Calculated properties

triclinic Cu₂In₂TeSeS₂ (space group P1) / r2SCAN meta-GGA / computed band gap 0.00 eV
orthorhombic Co₂Pt₇ (space group Fmmm) / r2SCAN+rVV10 / computed band gap 0.00 eV
FrZnBi (space group P-6m2), (11-20) surface, 7.0 Å film / HSE06 hybrid DFT / computed band gap 1.15 eV
tetragonal Fe₂Co₃Pt₅ (space group P4/mmm), (1 1 0) surface, slab thickness = 5.7 Å / DFT (PBEsol) / computed band gap 0.00 eV